Computed values

| compound | functional | remark | result |
|---|---|---|---|
| Si diffusion along the Σ3 (111)[1-10] symmetric tilt grain boundary in bcc W | RPBE | the same calculation in r2SCAN missed its lab check | energy of substitutional Si relative to the lowest-energy Si configuration there 0.24 eV; energy of the Si interstitial/interstitialcy relative to the lowest-energy Si configuration there 0.00 eV |
| intergranular diffusion of Si along the Σ5 (210)[001] symmetrical tilt boundary in fcc Ir | DFT (r2SCAN) | this method missed its lab check | energy of substitutional Si relative to the lowest-energy Si configuration there 0.00 eV; energy of the Si_Ir–V_Ir pair relative to the most stable Si state there 1.27 eV; energy of the Si interstitial/interstitialcy relative to the lowest-energy Si configuration there 0.46 eV |